At the rev-vdW-DF2 level, an Ag monomer on bare MgO(100) (remark: the same calculation in r2SCAN+rVV10 missed its lab check on barriers) shows a hopping diffusion barrier E_hop along the lowest-barrier direction of 0.122 eV. At the r2SCAN+rVV10 level, a single indium atom on the ruthenium (0001) surface covered by a full monolayer of hydrogen at fcc hollow sites (remark: this method missed its lab check on barriers) shows a hopping diffusion barrier E_hop along the lowest-barrier direction of 0.078 eV.